gaseous SnMe3(Me-amd) (name: (N,N'-dimethylacetamidinato)trimethyltin) was studied in ωB97M-V//ωB97X-D3(BJ) (remark: the ion is at best metastable), where its portion of the attached electron's MO in the rearranged anion not spanned by the occupied free-atom shells equals 5 % and its rms radius of the added electron's orbital after rearrangement of the anion equals 2.4 angstrom.